Calculated properties

According to ωB97M-V//ωB97X-D3(BJ), the gas-phase ligand exchange Rh(acac)(cod) + AlCl3 → Rh(cod)Cl + Al(acac)Cl2 (acac: acetylacetonate, cod: 1,5-cyclooctadiene) (remark: not checked against measurements; a lower saddle may exist; a far lower saddle may exist) has a transition-state enthalpy at 298 K (relative to the separated reactants, singlet path, step 1 of 2) of -45.0 kJ/mol.
According to r²SCAN-D4//ωB97X-D3(BJ), the exchange reaction RhF6(g) + SiH2I2(g) → RhF5I(g) + SiH2FI(g) (remark: not checked against measurements; DFT didn't confirm the whole path) has a transition-state enthalpy at 298 K (relative to the separated reactants, quartet path, step 2 of 2) of -112.7 kJ/mol.